MgO (magnesium oxide) (Fm-3m), Zn-for-Mg substitution (ZnMg) | DD-RSH-CAM (remark: the host's gap may be too wide) | (+/0) charge transition level above the VBM 1.14 eV | (+/0) charge transition level below the CBM 7.39 eV
*BHOCH(CH2N(CH3)2)(CH3) → *BOCH(CH2N(CH3)2)(CH3) + *H over Cu(111) | RPBE//rev-vdW-DF2 | energy barrier for the surface reaction from the adsorbed initial state 0.38 eV
phosphorus-doped oxide (PSG) with 1 P per 8 Si (Si32P4O74 cell), reaction P=O + NH3 → P(NH2)-OH of one molecule with one P=O bond, mean over 3 typical bonds | r2SCAN+rVV10 (remark: barely checked against measurements; the glass is a bond-switching model; probably about 0.2 eV too low, to judge by coupled cluster on molecules; at some sites it includes the molecule's move from another atom, where it may react more easily) | barrier to reaction from the molecule's energetically most favourable state beside the bond 1.84 eV
bare monoclinic ZrO2(-111), C atom (in C4F4; bonded to F and C, and to O of the surface) of reacted hexafluorobutadiene (split into C4F4 (on O and Zr) and 2 × F (on Zr)), coverage 0.75 per nm² | r2SCAN ΔSCF on r2SCAN+rVV10 geometries (remark: its lab check passed, but had no case like this; other products may be lower; less sure, as electrons probably drifted into a level that the hole pulls down) | C 1s XPS binding energy referred to the vacuum level of the surface before adsorption and calibrated to a single measured peak 295.02 eV
amorphous SiO2 surface carrying 4.1 × 10¹⁴ OH/cm², band of the O-H stretch of hydrogen-bonded OH bonded to Si (2 modes per cell) at the reacting site after the step O-H* + Si(nPr)(OMe)3 → O-Si(nPr)(OMe)2* + MeOH, 1.5 nm² cell | rev-vdW-DF2 (remark: such values missed their lab check in r2SCAN+rVV10; one small patch, and a learned potential made the glass; the product may have lower forms) | intensity-weighted ⟨ν̃_harm⟩ 3299 1/cm
HfO2 (amorphous), one Kr atom, at one cell's bottleneck, in a ring of 6 Hf and 6 O atoms, centred 0.78 Å from the nearest atom of the undisturbed glass, closest contact Kr to O 2.44 Å | transition-state theory on r2SCAN+rVV10 (remark: not checked against measurements; a learned potential made the glass; bonds of the glass change; a lower path may be missing; uncertain by an order of magnitude or more; a real film may be far more permeable) | log10 permeability coefficient (mol m⁻¹ s⁻¹ Pa⁻¹) for that cell at 25 °C, dilute gas -121.6 | log10 permeability coefficient (mol m⁻¹ s⁻¹ Pa⁻¹) for that cell at 200 °C, dilute gas -82.1 | log10 permeability coefficient (mol m⁻¹ s⁻¹ Pa⁻¹) for that cell at 400 °C, dilute gas -62.0
Sc–Br pair (neutral atoms, isolated), lowest electronic state found, relative to the separate atoms | scalar-relativistic CCSD(T) (remark: not checked against measurements) | V(r = 0.6 Å) 732.0 eV | V(r = 0.7 Å) 452.7 eV | V(r = 0.8 Å) 293.2 eV | V(r = 0.9 Å) 191.9 eV | V(r = 1 Å) 125.5 eV | V(r = 1.2 Å) 55.97 eV
Co(tmeda)Cl adsorbed on Co/Si-terminated CoSi(100), tmeda: tetramethylethylenediamine | optB88-vdW//rev-vdW-DF2 (remark: the same calculation in rev-vdW-DF2 missed its lab check) | formation energy (reference states: Co(s), CH4(g), NH3(g), HCl(g), H2(g)) 2.63 eV
complex of one oxygen vacancy and 2 hydrogen atoms near the a-HfO2/a-InGa3Zn2O8 interface, 1.0 Å into the amorphous HfO2 from interface 1 | r2SCAN (remark: one site in one model; includes a wider rearrangement of the stack; a lower structure may be missing; the passivant doesn't stay bonded at the defect; not checked against measurements) | energy gained by binding 2 separate interstitial H atoms from 3.8 Å into a-HfO2 (positive if bound), E_F at the top of the a-InGa3Zn2O8 valence band -1.05 eV | binding energy (positive if bound) relative to 2 separate atoms of interstitial H 3.8 Å into the amorphous HfO2, Fermi level at mid-gap of amorphous InGa3Zn2O8 -1.05 eV | energy gained by binding 2 separate interstitial H atoms from 3.8 Å into a-HfO2 (positive if bound), E_F at the bottom of the a-InGa3Zn2O8 conduction band -1.05 eV
gas-phase protolysis Ir(MeCp)(cod) + HCOOH → Ir(HCOO)(cod) + MeCpH, MeCpH: 1-methylcyclopentadiene, cod: 1,5-cyclooctadiene | ωB97X-D3(BJ) | ΔS of reaction at 1 bar and 298 K 16.3 J/(mol K) | ΔZPVE from reactants to products -3.1 kJ mol⁻¹
non-crystalline InGaZnO4 with 6.9 surface OH groups per square nanometer, MoO2Cl2 adsorbed on a full inhibitor layer of butanethiol (bound by BuSH + OH* → C4H9S* + H2O; 5.2 per nm²), less one molecule per cell,, 1.16 nm² cell, gas at 10 Pa | transition-state theory on HSE06-D3(BJ)//r2SCAN+rVV10 (remark: not checked against measurements; one patch of a glass that a learned potential made; the slab has a lower form; with estimated vibrations) | log₁₀ of the equilibrium fractional surface coverage of the undissociated molecule at 400 °C, reactions excluded -7.9
gas-phase reaction SiMe3(iBu) → SiMe3 + iBu | a collision-limit estimate on ωB97M(2)//PBE0-D3(BJ) (remark: not checked against measurements) | upper-bound log10 k(p→∞) at 200 °C, with k in s⁻¹ -21.6 | upper-bound log10 k(p→∞) at 300 °C, with k in s⁻¹ -14.3 | upper-bound log10 k(p→∞) at 400 °C, with k in s⁻¹ -9.2